Simulation summary

WC gives the (101) surface of Nb4CoAs (P4/mcc) (7.8 Å film) (remark: doubtful: it includes the strain energy of another functional's geometry) a surface energy of 2.31 J/m2.

PBEsol+D3 gives a sheet of InSbO3 (R-3) (3 layers) an electron affinity of 2.31 eV.

MACE-MPA-0+D3(BJ) (machine-learned potential) gives the La_Bi[0] defect (site 1 of 2) in LaBi2AlO6 (R3, no. 146) (30-atom cell, chemical potentials of the pure elements) a formation enthalpy of -5.47 eV.

PET-OMat-S (machine-learned potential) predicts that Pt7Cu5 (C2/m) has a mean atomic volume of 14.2 Å3/atom.

r2SCAN gives KRuTeO6 (P312, no. 149) (remark: not the ground state) a unit-cell parameter a of 5.191 angstrom and a lattice parameter c of 5.983 angstrom.

WC predicts that a neutral Cd-on-Sn antisite in CdZn3Sn2O8 (R-3m) (28-atom cell) (remark: doubtful: a missing or small moment may come from starting with too little spin, or none) has a total magnetization of the cell of 0.000 Bohr magnetons and a largest single-site spin moment (m_max) of 0.000 Bohr magnetons.

r²SCAN+SOC gives a LaTiAlGe2(100) slab (I-4m2, no. 119) (6.1 Å slab) a work function of 3.97 eV.

HSE06 predicts that ordered RbAu3Sn0.5Si0.5 (R3m, no. 160) (remark: doubtful: it includes the strain energy of another functional's geometry) has an excess enthalpy over a mechanical mixture of R3m RbAu3Si and R3m RbAu3Sn of -3.132 meV/atom.

r2SCAN predicts that the Lu_Pd defect in delta-Pd2Al3 (P-3m1, no. 164) (1 out of 12) has a density of states within about 0.4 eV of the Fermi energy of 0.225 states/eV per atom.

r²SCAN+D3(BJ) predicts that In15RuSb16 (I-43m, no. 217) has a theoretical HOMO-LUMO gap of 0.000 eV.

r2SCAN predicts that Sc6Zr3S2O (C2/m, no. 12) has a mean atomic volume of 20.4 Å3/atom.

r2SCAN predicts that a ScRu4Sn3(100) slab (I4/mmm, no. 139) (6.7 Å slab) has a density of states within about 0.2 eV of the Fermi energy of 0.758 states/eV per atom.

HSE06 predicts that a PtPd5Cu6(010) slab (Cmmm, no. 65) (18.9 Å slab) (remark: doubtful: it includes the strain energy of another functional's geometry) has a surface energy of 1.42 J/m2.

HSE06+D3 predicts that a sheet of Hf3S4SeTe (Cm) (2 layers) has an ionization potential of 5.52 eV.

PBEsol gives an ordered Zr0.5Ti0.5O2(110) slab (I41md, no. 109) (9.4 Å slab) a surface energy of 0.92 J/m2.

r2SCAN gives the (001) surface of SrTlO2Br (P21/m) (16.4 Å film) an ionization potential of 5.47 eV.

HSE06 predicts that La2Y4Sn3O2 (I4/mmm, no. 139) (remark: doubtful: it includes the strain energy of another functional's geometry) has a formation energy from the elements of -1.70 eV atom⁻¹.

LDA (VWN) predicts that a MnCoPtAl(110) slab (F-43m, no. 216) (8.4 Å slab) (remark: doubtful: it includes the strain energy of another functional's geometry) has a surface energy of 2.33 J/m2.

PBEsol predicts that the H_i[0] defect in ordered Hf2Sn0.5Ge0.5 (P4/mcc, no. 124) (24-atom host supercell) has a density of states within about 0.4 eV of the Fermi energy of 0.430 states/eV per atom.

r²SCAN+rVV10 predicts that a Li2AgAsS4(100) slab (I-42m, no. 121) (13.9 Å slab) has an ionization potential of 6.00 eV.

MACE-MPA-0 (machine-learned potential) gives ZnCd3As4O14 (P1) a mean atomic volume of 13.9 Å3/atom.

r²SCAN+SOC gives an Ag2Te3(001) slab (Immm, no. 71) (14.9 Å slab) (remark: doubtful: it includes the strain energy of another functional's geometry) a surface energy of 0.21 J/m2.

PBEsol predicts that the Ge_Bi defect (site 2 of 2) in BaBiO3 (P-1, no. 2) (1 out of 6) has a density of states within about 0.4 eV of the Fermi energy of 0.105 states/eV per atom.

HSE06 predicts that Sc2Cu2Zn3 (C2/m) has a density of states within about 0.4 eV of the Fermi energy of 0.440 states/eV per atom.